| Crystal | Symmetry | Method | Remark | Result |
|---|---|---|---|---|
| Al6PAs2Sb3 | P3m1 | revTPSS | - | hole effective mass (harmonic mean over directions) 0.288 m₀ |
| CsLiHgTe2 | I-4m2 | r²SCAN | - | hole effective mass (harmonic mean over directions) 0.387 m₀ |
| LaYTl2TeS3 | Pm | PBEsol | - | hole effective mass (harmonic mean over directions) 0.400 m₀; G_Hill 18.14 GPa; Young's modulus E in the Hill approximation 45.76 GPa; max. Γ phonon freq. (computed cell) 249.6 1/cm; energy relative to the composition-weighted average of LaYTl2S4 and LaYTl2Te4 in their P2/m forms 21.68 meV per atom; ν (Hill average) 0.261 |
| NaLaTe2 | R-3m | optB88-vdW | - | hole effective mass (harmonic mean over directions) 0.869 m₀; G_Hill 19.57 GPa; Young's modulus E in the Hill approximation 49.18 GPa; C11 65.23 GPa; C12 18.78 GPa |
| Cd2MgZn3O6 | P1 | r²SCAN+D3(BJ) | - | hole effective mass (harmonic mean over directions) 0.565 m₀ |
| Sn4PbGeS2Te4 | Cm | r²SCAN | doubtful | hole effective mass (harmonic mean over directions) 0.674 m₀ |
| ordered Cd0.6Mg0.4S0.6Se0.4 | R3m | r²SCAN | - | hole effective mass (harmonic mean over directions) 0.461 m₀ |
| Li2BaI4 | C2/m | r²SCAN | doubtful: two programs disagree under PBEsol | hole effective mass (harmonic mean over directions) 1.232 m₀ |
| LaAuS2 | C2/m | WC | doubtful | hole effective mass (harmonic mean over directions) 0.672 m₀ |
| BaBiAsB2O7 | R3 | r²SCAN+D3(BJ)-ATM | doubtful | hole effective mass (harmonic mean over directions) 2.484 m₀ |
| barium aluminum tantalate | Fm-3m | TASK | doubtful | hole effective mass (harmonic mean over directions) 1.387 m₀ |
| Sc2In2GaN5 | R-3m | TPSS | doubtful | hole effective mass (harmonic mean over directions) 0.657 m₀ |